3C-SiC in #216, W dopant on a Si site, total magnetization (μB): 1 for q = +1, 2 for q = 0
functional: HSE06
remark: from an extrapolated curve; such barriers missed their lab check, and real ones can be far lower
height of the crossing point above the initial-state minimum in the configuration coordinate diagram, hole capture at q = 0: 1.66 eV

IrAl in #221, Ta dopant on an Ir site
functional: RPBE on r²SCAN geometries
remark: not checked against measurements
solution energy of Ta relative to bulk Ta and bulk Ir: 2.63 eV

zinc-blende SiGe in #216, Fe dopant on a Si site, an ordered alloy, charge 0, spin 2, about C3v symmetry, nucleus: Fe with 4 Ge at 2.42 to 2.47 Å, part of the defect and with the most spin
functional: HSE06
remark: transition-metal guests' couplings missed their lab check; the orbital term is left out, and may be large
principal value of A(⁵⁷Fe) closest to zero: -5.73 MHz
⁵⁷Fe hyperfine coupling constant A2 (principal values A1, A2, A3 in order of magnitude): -5.73 MHz
largest-magnitude principal component of A(⁵⁷Fe): -8.56 MHz
⁵⁷Fe Fermi contact hyperfine term due to core spin polarization: -28.5 MHz

Al(CH3)2Cl···PH3 precursor complex on the gas-phase protolysis pathway to Al(CH3)(PH2)Cl + CH4, singlet state
functional: PBE0-D3(BJ)//ωB97X-D3(BJ)
remark: not checked against measurements
enthalpy relative to the separated reactants at 298 K: -55.9 kJ mol⁻¹

zinc-blende InP in #216, Pd dopant on an In site, total magnetization (μB): 3 for q = 0, 2 for q = -1
functional: DD-r²SCAN
remark: the spin is unsure; from an extrapolated curve; such barriers missed their lab check, and real ones can be far lower
classical thermal barrier for electron capture from the 1D configuration-coordinate model, starting charge state 0: 0.47 eV

carbon at an interstitial site near the interface of nitrided SiO2 with the polar basal faces of 4H-SiC, 0.6 Å into the amorphous SiO2 from interface 2, the C face, (000-1), of 4H-SiC against nitrided SiO2, bonded to 2 C at charge +2, bonded to 1 C + 3 Si at charge -2, Fermi level at the VBM of 4H-SiC, against graphite
functional: r2SCAN
remark: one site in one model; includes a wider rearrangement of the stack; its depth differs with its charge; not checked against measurements
ΔEf, charge state +2: 1.64 eV
ΔEf, charge state -1: 4.40 eV

amorphous InGaO_x (In/Ga = 1/5), O atom (bonded to 1 In and 2 Ga; 3.37 Å from the defect) at interstitial H (charge -1; as H on metal; nearest metals Ga at 1.6 Å, In at 2.3 Å, Ga at 3.0 Å, In at 3.1 Å and Ga at 3.2 Å)
functional: r2SCAN
remark: not checked against measurements; a learned potential made the glass; usually not the lowest form at this charge; without the cell's charged background, about 0.2 eV higher per unit of positive charge; with the core hole its sign may differ
initial-state contribution to the O 1s binding energy shift from the average over O atoms in the defect-free film: -0.06 eV
initial-state O 1s core-level binding energy shift relative to the same atom in the defect-free structure: -0.01 eV

In3AlAs4 in P-43m, Sr on Al's site, an ordered alloy
functional: DD-RSH-CAM
remark: this method missed its lab check on levels
ZPL (e⁻ capture at q = 0): 0.79 eV
lattice reorganization energy λ (e⁻ capture, initial q = 0): 0.12 eV
⟨ħω⟩ (e⁻ capture, initial q = 0): 20 meV
lower bound on the electron–phonon coupling strength (Huang–Rhys S) for electron capture at defect charge 0: 6.2
classical electron capture barrier for charge state 0: 0.89 eV
peak photon energy emitted if electron capture by the 0 charge state is radiative: 0.67 eV

wurtzite GaN in #186, P dopant on a N site complexed with interstitial N, charge 0, Cs symmetry, atom: the defect's P, with 1 N and 4 Ga as neighbours
functional: r2SCAN
highest local vibrational mode (LVM) frequency with only this atom allowed to move: 627 1/cm
single-atom vibrational frequency along the axis of intermediate stiffness with all other atoms frozen: 513 1/cm
Einstein wavenumber along the softest principal axis (all other atoms fixed): 178 1/cm

α-Al2O3, Ca dopant on an Al site complexed with a F dopant on an O site, charge +1, spin 1/2, about C1 symmetry, nucleus: Al with 6 O at 1.85 to 1.97 Å, 1.87 Å from the atom with the most spin
functional: HSE06
²⁷Al nuclear quadrupole coupling constant (NQCC): 1.26 MHz
electric field gradient asymmetry parameter: 0.63
net spin within the atom's Voronoi cell: -0.004 electrons
PAW-sphere s spin population of the atom: -0.001 electrons
PAW-sphere p spin population of the atom: -0.003 electrons
d contribution to the site's PAW-sphere spin magnetisation: -0.001 electrons

beta-Si3N4 in #176, Si antisite on the N site complexed with a Si antisite on the N site, charge -1, spin 1/2, on the N site with 3 Si at a mean 1.73 Å and the N site with 3 Si at a mean 1.73 Å, about C1 symmetry, nucleus: N with 3 Si at 1.69 to 1.77 Å, 1.77 Å from the atom with the most spin
functional: HSE06
remark: this charge is never the stable one
PAW-sphere p spin population of the atom: 0.063 electrons

the first intermediate in the aqueous cleavage of the Si-O bond of Si(OH)2-O in the ring Si(OH)2O(SiH2O)3 (a cluster model of SiO2) by H2PO4⁻, 3 further explicit waters, etchant at 1 mol/L, associative path; at this point: adduct
functional: ωB97M-V/SMD//B3LYP-D4
Wiberg index of the scissile Si–O bond to the leaving group: 0.65
charge of the central Si in Knizia's intrinsic atomic orbital scheme: 1.86 e
IAO partial charge of the leaving oxygen atom: -1.01 e

SiO2(101) (α-cristobalite, 4.9 single silanols/nm²), band of the bend of OH bonded to Si (mixed with the Si-O stretch of OH bonded to Si; the higher in wavenumber of 2 such; one mode per cell) at the reacting site before the step O-SiH2I* + H2O → O-SiH2(OH)* + HI (earlier: SiH2I2 binds at O-H and loses I as HI), 1.6 nm² per periodic cell
functional: rev-vdW-DF2
remark: such values missed their lab check in r2SCAN+rVV10
band position (harmonic approximation): 884 1/cm

Ti2N in #136, bound B–vacancy pair, with the vacancy on the N site,, boron with 6 Ti in its first coordination shell
functional: r2SCAN
smallest ħω of the three localized B modes in a rigid host lattice: 66 meV
B LVM energy (middle of 3 modes, fixed host): 81 meV
highest B vibrational frequency ħω in the rigid-lattice approximation: 84 meV

adsorbate-free Al(111) surface, ordered monolayer of the thiol C4H10S (R-SH → RS* + ½ H2, R = butyl), 3.63 molecules per square nanometre, with 1 in the computational cell
functional: rev-vdW-DF2
remark: this kind of calculation missed its lab check; such changes were mostly too negative; a thicker slab binds a little more weakly
work function shift relative to the uncoated surface: -0.85 eV

PtAl in P213, free-standing 1.22 nm thick (100) film, 10 atomic layers, both faces Al/Pt-terminated and cut 0.92 Å above the next Al/Pt layer, with 4.2 Cl atoms/nm² adsorbed in an ordered layer on the top face, 300 K, current along the less conductive in-plane <100> axis
functional: PBEsol + non-self-consistent spin-orbit coupling on rescaled r²SCAN geometries
remark: not checked against measurements
ballistic electrical conductance per unit width with a rigid -0.2 eV shift of the Fermi level: 4.60 G₀/nm
ballistic electrical conductance per unit width with a rigid -0.1 eV shift of the Fermi level: 3.41 G₀/nm
ballistic electrical conductance per unit width with a rigid +0.1 eV shift of the Fermi level: 4.07 G₀/nm
ballistic electrical conductance per unit width with a rigid +0.2 eV shift of the Fermi level: 4.05 G₀/nm

the gas-phase reaction Ga(iPr-amd) + H2O → Ga(OH) + HiPr-amd, iPr-amd: N,N'-diisopropylacetamidinato
functional: ωB97M-V//PBE0-D3(BJ)
remark: not checked against measurements
Gibbs free energy of reaction at 298 K and 1 bar: -17 kJ mol⁻¹
Gibbs free energy of reaction at 500 K and 1 bar: -22 kJ mol⁻¹
Gibbs free energy of reaction at 700 K and 1 bar: -28 kJ mol⁻¹

gaseous SbCl2(OSiMe3)⁻, doublet, anion of: dichloro(trimethylsiloxo)antimony
functional: ωB97X-D3(BJ)
Hirshfeld charge of the antimony atom: 0.28 e
Hirshfeld atomic charge of each Cl: -0.44 e
trimethylsiloxo ligand Hirshfeld charge: -0.40 e
Hirshfeld spin population ρ_spin(Sb): 0.80
Hirshfeld spin on each Cl: 0.06
Hirshfeld spin density on the trimethylsiloxo ligand: 0.09

hexagonal CdS, Re dopant on a Cd site
functional: HSE06
remark: spin-orbit coupling matters here, and is left out; less sure for a partly filled d or f shell
charge-state transition level (3+/2+) referenced to the VBM: 0.43 eV
charge-state transition level (3+/2+) under the CBM: 1.80 eV
charge-state transition level (2+/1+) referenced to the VBM: 0.97 eV
charge-state transition level (2+/1+) under the CBM: 1.26 eV
charge-state transition level (1+/0) referenced to the VBM: 1.91 eV
charge-state transition level (1+/0) under the CBM: 0.32 eV

the gas-phase protolysis TiCpCl3 + HI → TiCl3I + CpH
functional: transition-state theory with Eckart tunneling on ωB97M-V//ωB97X-D3(BJ)
remark: this method missed its lab check on rates
base-10 logarithm of the high-pressure-limit probability of reaction per collision at 100 °C: -28.7
base-10 logarithm of the high-pressure-limit probability of reaction per collision at 200 °C: -23.8
base-10 logarithm of the high-pressure-limit probability of reaction per collision at 300 °C: -20.6
base-10 logarithm of the high-pressure-limit probability of reaction per collision at 400 °C: -18.3

monoclinic HfO2, Mg dopant on a Hf site complexed with an interstitial H atom, net spin moment: 1 μB for charge -2, 0 μB for charge -3, metastable defect configuration for charge -2
functional: DD-r²SCAN
remark: one charge is never the lowest (negative U); the pair isn't bound at some charges
configuration coordinate displacement ΔQ for the -2/-3 transition: 4.86 amu^½ Å
largest atom displacement on changing charge state, -2/-3: 0.95 Å

Cu in #225, foreign Bi atom on the (100) crystal face, unreconstructed vicinal (9 -1 1) surface, steps along [011], terrace width 11.4 Å, one Bi per 7.6 Å of step length, Bi adatom attached to the step
functional: PBEsol
remark: converged only to about 0.04 eV
work function change relative to the clean surface: -0.14 eV

MgZnO2 (Pmc21) with Sb on 12.5% of the Mg sites (2.6×10²¹ cm⁻³), ordered alloy, periodic array of neutral dopants, at the undoped r2SCAN lattice, site symmetry m, no spin-orbit coupling
functional: LAK on r²SCAN geometries
remark: not checked against measurements; the host is distorted throughout the cell; another form is close in energy, and other methods may prefer it; the conduction band edge is ill-defined
ΔE on doping of the lowest split CBM level (minority spin): -2.379 eV
spectral weight of the lowest minority-spin CBM-derived level: 26 %
ΔE_CBM (doped − undoped, 2nd-lowest sublevel, minority spin): 0.750 eV
minority-spin spectral weight of the second-lowest level of the split conduction band edge: 67 %

InGaZnO4 (space group R3m) doped with 1.4×10²¹ cm⁻³ Sb on 11.1% of the Zn sites, non-SOC calculation, crystal with distinct Ga and Zn layers, ordered array of charge-neutral dopants, local symmetry Cs, undoped lattice constants from r2SCAN
functional: LAK on r²SCAN geometries
remark: not checked against measurements; another form is close in energy, and other methods may prefer it; one dopant per cell can't show mixed charge states
no. of mobile electrons per dopant atom: 1